DFT results

Formula; Symmetry; System; Functional; Remark; Result
bilayer-stepped 4H-SiC(000-1), otherwise H-saturated; -; reaction SiCl4(g) → SiCl3* + Cl* (dissociative adsorption) at two neighbouring atoms of a step's edge (bare Si and bare Si), 2.62 nm² cell; rev-vdW-DF2//r²SCAN+rVV10; "not checked against measurements; a structure isn't fully relaxed; its electronic state is in doubt"; "adsorption energy prior to reaction, negative for binding -0.41 eV; product energy referenced to the separated reactants -3.09 eV"
gaseous GeOF2; -; name: difluorooxogermanium; B2GP-PLYP-D3(BJ)//ωB97X-D3(BJ); "not checked against measurements; spin-contaminated"; vertical electron detachment energy of the anion 4.06 eV
Ag_Ir defect 4.4 Å beneath the Al/Ir-terminated (110) surface of IrAl; -; -; RPBE on rescaled rev-vdW-DF2 geometries; the same calculation in rev-vdW-DF2 missed its lab check on pure metals; substitutional formation energy E_form (Ag supplied by solid silver, Ir removed to solid iridium) 2.23 eV
In2O3 (amorphous); -; O atom (bonded to 4 In at 2.11 to 2.36 Å), defect-free, quenched sample 1; HSE06 on r²SCAN geometries; "such values missed their lab check; a learned potential made the glass"; ¹⁷O quadrupole coupling constant (C_Q) 3.39 MHz
gas-phase insertion reaction of SiF2 with NbCl5 giving Nb(SiClF2)Cl4; -; -; PBE0-D3(BJ)//ωB97X-D3(BJ); the same calculation in ωB97M-V missed its lab check on transition metals' reaction enthalpies; enthalpy change of the reaction at 298 K -147.3 kJ mol⁻¹
Mo adatom on Al(111); -; unreacted with the surface; RPBE; the same calculation in r2SCAN+rVV10 missed its lab check; energy released on adsorbing a free atom from vacuum (positive if exothermic) 2.66 eV
Cl on O's site in amorphous InGaZnO4 of low density (4.75 g/cm³); -; at an O site originally bonded to Ga at 1.80 Å, Zn at 1.91 Å, Zn at 2.10 Å; DD-PBE0; "a learned potential made the glass; not checked against measurements; one site in one model"; transition level (+/-) below E_c 0.20 eV
hydroxylated monoclinic HfO2(001) surface (7.6 bridging OH/nm²); -; "O atom (in ClMoO2; bonded to Mo) of the adsorbed product of the step O-H* + MoO2Cl2 → O-MoO2Cl* + HCl, coverage 0.95 per nm²"; r²SCAN ΔSCF on r²SCAN+rVV10 geometries; "not checked against measurements; the product may have lower forms"; "O 1s CLS vs. Mo-bonded O in gas-phase MoO2Cl2 -2.65 eV; O 1s binding-energy shift excluding final-state relaxation, relative to O bound to Mo in gaseous MoO2Cl2 -1.08 eV; final-state effect on the O 1s core-electron binding energy shift from O bonded to Mo in gaseous MoO2Cl2 -1.57 eV"
a-In–Ga–Zn–O with cation ratio In:Ga:Zn = 1:3:2; -; 24 Zn atoms, defect-free, quenched sample 7; HSE06 on r²SCAN geometries; "such values missed their lab check; a learned potential made the glass"; "site-averaged absolute value of C_Q for ⁶⁷Zn (all Zn sites) 24.1 MHz; mean zinc-67 quadrupolar coupling magnitude C_Q for the 21 atoms with 4 oxygen nearest neighbours 25.2 MHz; mean zinc-67 quadrupolar coupling magnitude C_Q for the 3 atoms with 5 oxygen nearest neighbours 16.8 MHz"
wurtzite AlN with Ca on 12.5% of the cation sites and Si on 12.5% of the cation sites; -; stress-free, one quasi-random Al36Ca6Si6N48 cell, single domain; r²SCAN; not checked against measurements; "elastic stiffness constant C11 329 GPa; elastic stiffness constant C12 133 GPa; elastic stiffness constant C13 105 GPa; elastic stiffness constant C33 317 GPa; elastic stiffness constant C44 99 GPa"
monoclinic HfO2(010) between Pt(111) electrodes; -; "Hf atom (bonded to 7 O at 2.05 to 2.22 Å; 5.3 Å into the monoclinic HfO2(010) from the electrode's outer plane) in a stack"; r²SCAN ΔSCF; "atoms' shifts narrowly missed their lab check; one small model of the interface; the shift's zero is unsure by a few tenths of an eV; the frozen core made Hf's shifts 21% too large in test molecules"; Hf 4f peak shift towards higher binding energy from the average position in monoclinic HfO2(010) at 3 to 5.5 Å from the metal surface -0.17 eV
otherwise H-covered Ge(001)-2×1, with its top layer of Si; -; "band of the bend of SiH bonded to two Ge (mixed with the bend of H bonded to two Si; the lower in wavenumber of 2 such; one mode per cell) at the reacting site after the step Cl* + H* → HCl(g) (with both atoms from the first of two neighbouring top atoms that aren't dimerised (SiH-Cl and SiH-H); each site atom also has an outer H), 2.6 nm² cell"; GGA-PBEsol; "not checked against measurements; the product may have lower forms"; I_IR per cell (E ⊥ surface) 0.0 km/mol
electron attachment to an isolated C2H3F molecule with dissociation into neutral CHF and the CH2⁻ anion; -; parent molecule: fluoroethylene; CCSD(T)//ωB97X-D3(BJ); not checked against measurements; 0 K thermochemical threshold energy 6.26 eV
a-In–Ga–Zn–O with cation ratio In:Ga:Zn = 2:3:1; -; "Ga atom (neighbours O at 1.82, 1.83 and 1.86 Å; nearest metal Ga at 3.03 Å; 1.84 Å from the defect) with the most spin in its sphere at an O vacancy (charge +1; the missing O was bonded to 1 In and 2 Ga; nearest metals Ga at 1.8 Å, In at 1.9 Å, Ga at 2.8 Å, Ga at 3.2 Å and Ga at 3.6 Å)"; HSE06 on r²SCAN geometries; "not checked against measurements; a learned potential made the glass; this method's Ga and In couplings were 30 to 70% too small in two measured radicals; the isotropic part lacks core polarization; this form is never the stable one in HSE06"; "⁶⁹Ga isotropic hyperfine coupling constant 1069 MHz; gallium-69 principal hyperfine value of least magnitude 1012 MHz; intermediate-magnitude principal component of the gallium-69 hyperfine interaction 1013 MHz; ⁶⁹Ga hyperfine principal value (largest in magnitude) 1183 MHz"
diamond (C); -; palladium at a substitutional site (Pd_{C}), charge +1, 1 unpaired electron; HSE06 (partly with r²SCAN force constants) + T-matrix; "not checked against measurements; leaves out scattering by the defect's spin or reorientation; rough, as its spin state depends on the k-points"; ν_res for phonon scattering 4.4 THz
one Sb interstitial in porous carbon-doped oxide (SiCOH) with a methyl-to-Si ratio of 2/3; -; charge +2, Fermi level at mid-gap, mean over cells' lowest sites; HSE06 on r²SCAN geometries; "not checked against measurements; the glass is a bond-switching model"; solution energy relative to an isolated Sb atom 2.64 eV
Nb-doped 2H-WS2 (P63/mmc) with 4.17% of W sites substituted (7.7×10²⁰ cm⁻³); -; bulk layered crystal, periodic array of neutral dopants, at the undoped r2SCAN+rVV10 lattice, no spin-orbit coupling; TASK on r²SCAN+rVV10 geometries; not checked against measurements; scattering potential of the dopant for valence band holes (product of cell volume and r.m.s. matrix element, wave vector change 0.66 Å⁻¹, 0.67 eV from the band edge) 89 eV Å³
a-In–Ga–Zn–O with cation ratio In:Ga:Zn = 2:1:2; -; "O atom (bonded to 2 In and 1 Zn; 3.90 Å from the defect) at interstitial H (charge -1; as H on metal; nearest metals Ga at 1.7 Å, Ga at 1.8 Å, In at 2.7 Å, Zn at 3.0 Å and Ga at 3.3 Å)"; LAK on r²SCAN geometries; "such values missed their lab check; a learned potential made the glass; usually not the lowest form at this charge"; ¹⁷O quadrupole coupling constant (C_Q) -4.37 MHz
dissociative electron capture by Ga(OH2) in the gas phase to form Ga⁻ and H2O; -; -; B2GP-PLYP-D3(BJ)//ωB97X-D3(BJ); "not checked against measurements; an atom's spin-orbit lowering may be too small"; 0 K thermochemical threshold energy 0.02 eV
antiparallel stack of one upper ZrS2 layer and one lower GaSe layer with the AbbA BaC stacking pattern; -; sites lettered from the bottom, anions in capitals, strained to a common lattice; r²SCAN+rVV10; not checked against measurements; calculated band-gap energy 0.84 eV
*CH3NHCCH2 → *CH2CNHCH2 + *H over Ru(0001); -; -; harmonic transition-state theory on optB88-vdW//rev-vdW-DF2; the same calculation in rev-vdW-DF2 missed its lab check on barriers; "200 °C forward rate constant, log10(k/s⁻¹) 5.7; 300 °C forward rate constant, log10(k/s⁻¹) 6.9; 400 °C forward rate constant, log10(k/s⁻¹) 7.7; log10 of the reverse rate constant in s⁻¹ at 300 °C, per site at unit coverages 5.1"
gas-phase dissociative ionization e⁻ + GeH3(NHMe) → GeH2(NHMe) + H⁺ + 2 e⁻; -; -; B2GP-PLYP-D3(BJ)//ωB97X-D3(BJ); not checked against measurements; 0 K thermochemical threshold energy 16.91 eV
a shorted capacitor of polar (Pca21) Hf0.5Zr0.5O2 (001) between B-ended ZrB2(0001) electrodes; -; 8 cation planes thick, ordered alloy, AlB2-type ZrB2 strained to fit the film, abrupt single-domain model, polarization counted from cubic fluorite; r²SCAN+rVV10; not checked against measurements; out-of-plane polarization at the film center normalized to the bulk value 115 %
rutile-type TiO2 with 2 substitutional Sc on the Ti sublattice and 1 vacancy on the O sublattice per 12-formula-unit cell; -; lowest arrangement found, stress-free, space group Pm, the ideal rutile cell's axes a ≤ b, single domain at 0 K and fixed strain; GGA-PBEsol; "the same calculation in r2SCAN+rVV10 missed its lab check; the rutile cell can't hold a distortion that may lower it; the cell is polar, so this may be a frozen ferroelectric's response; undoped rutile TiO2 comes out much too soft"; "mean static relative permittivity 64.4; ε_a(0) 58.2; static κ along the b axis 58.2; c-axis static dielectric constant 76.7"
gas-phase dissociative electron attachment e⁻ + B(vinyl) → B⁻ + C2H3; -; -; PBE0-D3(BJ)//ωB97X-D3(BJ); not checked against measurements; 0 K thermochemical threshold energy 3.75 eV
gaseous HfCpBr; -; name: bromo(cyclopentadienyl)hafnium; ωB97M-V//ωB97X-D3(BJ); "a ground state's spin is unsure; spin-contaminated"; "cation relaxation energy (E_relaxed − E_neutral geometry) -0.20 eV; energy of the relaxed anion relative to the anion at the neutral geometry -0.03 eV"
an adlayer of CH3C on Cu(111); -; 0.9 nm² cell; rev-vdW-DF2; -; "electron work function at a surface coverage of 1.1 nm⁻² 4.63 eV; adsorbate Bader charge, averaged over the adlayer, at 1.1 adsorbates/nm² -0.40 e; electron work function at a surface coverage of 2.2 nm⁻² 4.34 eV; adsorbate Bader charge, averaged over the adlayer, at 2.2 adsorbates/nm² -0.42 e; electron work function at a surface coverage of 3.3 nm⁻² 4.11 eV; adsorbate Bader charge, averaged over the adlayer, at 3.3 adsorbates/nm² -0.44 e"
AlN (wurtzite), Si content 6.25% of cation sites, compensating cation vacancies 2.08% of cation sites; -; (0001) film at -2% biaxial strain, one quasi-random Al44Si3N48 cell, single domain; r²SCAN+rVV10; -; "e33 (clamped-ion) -0.52 C/m²; ionic contribution to the piezoelectric coefficient e33 1.70 C/m²; C33 at fixed internal atomic coordinates 525 GPa"
CoSi2(111) without adsorbates, its outer trilayer consisting of one Co plane between two Si planes; -; "surface Co atom (bonded to 7 Si, and to N of the adsorbate; 0.5 Å below the adsorbate-free surface's top heavy atom) beside intact adsorbed NH2, coverage 0.91 per nm²"; r²SCAN ΔSCF on r²SCAN+rVV10 geometries; "its lab check passed, but had no case like this; its calibration, in a metal, may not carry over"; Co 2p3/2 XPS peak position on a Fermi-referenced binding-energy scale calibrated with one measured line 778.34 eV
Σ11 (113)[1-10] symmetric tilt grain boundary in fluorite NiSi2; -; -; RPBE; not checked against measurements; GB energy 0.630 J/m²
Os; P63/mmc; freestanding 4.1 nm thick membrane with (0001) surface orientation, made, 19 atomic layers, 300 K, current along [1-100]; RPBE on rescaled r²SCAN geometries; "not checked against measurements; a lower magnetic state may have been missed"; "width-normalised ballistic conductance for a chemical potential shift of -0.2 eV 61.9 G₀/nm; width-normalised ballistic conductance for a chemical potential shift of -0.1 eV 62.2 G₀/nm; width-normalised ballistic conductance for a chemical potential shift of +0.1 eV 63.7 G₀/nm; width-normalised ballistic conductance for a chemical potential shift of +0.2 eV 65.2 G₀/nm"
the reaction CCC* → C2* + C* on Si-terminated Mo5Si3(110); -; -; harmonic transition-state theory on r²SCAN+rVV10//rev-vdW-DF2; "the same calculation in rev-vdW-DF2 missed its lab check on barriers; the saddle has no imaginary mode on a rigid slab"; "200 °C forward rate constant, log10(k/s⁻¹) -8.0; 300 °C forward rate constant, log10(k/s⁻¹) -4.3; 400 °C forward rate constant, log10(k/s⁻¹) -1.8; log10 of the reverse rate constant in s⁻¹ at 300 °C, per site at unit coverages 6.9"